- Rb2NaGaAs2 (space group #72): r2SCAN+rVV10 shifted to the HSE06 gap long-wavelength refractive index 2.65, high-frequency dielectric constant 7.00, refractive index at a wavelength of 589 nm 3.27, long-wavelength Δn 0.175, birefringence at 589 nm 0.224, energy at which direct absorption first reaches 1 per micrometre 1.77 eV
- CaMgIr2Ga2 (space group P-3m1): r2SCAN elastic stiffness constant C11 210 GPa, elastic stiffness constant C12 87.1 GPa, elastic stiffness constant C13 47.5 GPa, elastic stiffness constant C33 97.8 GPa, elastic stiffness constant C44 44.5 GPa, elastic stiffness constant C14 21.9 GPa
- CmCl5 (space group P-1): r2SCAN+rVV10 distance between nearest chlorine atoms 2.01 Å, d_NN(Cm–Cl) 2.69 Å
- KMnSn2Cl8 (space group #2): r2SCAN+U+rVV10 shifted to the HSE06 gap long-wavelength refractive index 2.07, high-frequency dielectric constant 4.30, refractive index at a wavelength of 589 nm 2.02, long-wavelength Δn 0.255, birefringence at 589 nm 0.435, energy at which direct absorption first reaches 1 per micrometre 1.65 eV
- HfGaAl6 (space group #65): r2SCAN G 47.1 GPa, E 121 GPa, ν 0.28, mass density 5.07 g/cm³, hydrostatic bulk modulus 92.7 GPa, universal anisotropy index (5G_V/G_R + K_V/K_R − 6) 1.4
- La2Ir3Al5 (space group Ibam), 193Ir Mössbauer spectrum: r2SCAN average isomer shift relative to Ir metal 0.71 mm/s
- LaRu4P3 (space group P4/mmm): r2SCAN d_NN(Ru–P) 2.28 Å, d_NN(La–P) 3.23 Å
- Rb2Be2Si6O15 (space group #36): r2SCAN ΔH_f -2.94 eV atom⁻¹
- Sc3AgN (space group #127): r2SCAN CIE 1976 lightness 72, CIELAB a* -6, b* coordinate in CIELAB colour space 4, colour coordinate C* (CIELAB) 7
- Li3Mn(HPO4)(PO4) (space group #4): r2SCAN+U ΔH_f -2.40 eV atom⁻¹
- LaMgPd2P2 (space group #164): r2SCAN compression modulus 96 GPa
- RaY2CoO5 (space group #71): r2SCAN+U average volume per atom 14.1 A^3/atom